First-principles data

Formula	Symmetry	Functional	Remark	Magnetization M [μB/atom]
V<sub>2</sub>AgF<sub>7</sub>	P-1, no. 2	DFT-r2SCAN	-	0.40
zircon-type hafnium orthosilicate	-	r2SCAN+rVV10	-	0.00
AgCu6O8	Pmn21	DFT-r2SCAN	the magnetic order is undecided	0.07
ordered Sn<sub>0.1</sub>Ge<sub>0.1</sub>Si<sub>0.8</sub>	I-4, no. 82	r2SCAN+rVV10	-	0.00
Cr2Al	I4/mmm	DFT-r2SCAN	-	0.00
Tl<sub>2</sub>Ir<sub>4</sub>Y<sub>3</sub>	I4/mmm, no. 139	DFT-r2SCAN	-	0.00
RhSr	Pnma, no. 62	DFT-r2SCAN	the magnetic order is undecided	0.00
Ti<sub>3</sub>Ba<sub>6</sub>Te<sub>2</sub>O<sub>18</sub>	R-3m, no. 166	DFT-r2SCAN	-	0.00
RuInO<sub>4</sub>	P2<sub>1</sub>/c, no. 14	DFT-r2SCAN	-	0.00
byströmite (magnesium antimonate)	-	r2SCAN+rVV10	-	0.00
TlVO<sub>3</sub> (thallium(I) metavanadate)	P2<sub>1</sub>/m, no. 11	r2SCAN+rVV10	-	0.00
Li3VO4	I-42m	r2SCAN+rVV10	-	0.00